Within hybrid DFT (HSE06), O on C's site in 3C-SiC (F-43m) (3C polytype, charge +1, spin 1/2, about Td symmetry, nucleus: C with 4 Si at 1.88 to 1.89 Å, 4.66 Å from the atom with the most spin, mean of 12 alike) (remark: the cell is far too small for this state) is found to have a principal ¹³C hyperfine coupling constant of smallest magnitude of 19.1 MHz, a middle principal component of the carbon-13 HFC tensor (ordered by magnitude) of 19.1 MHz, a ¹³C hyperfine principal value A_zz (largest in magnitude) of 19.2 MHz and a core spin-polarisation contribution to the ¹³C Fermi contact term of 0.54 MHz.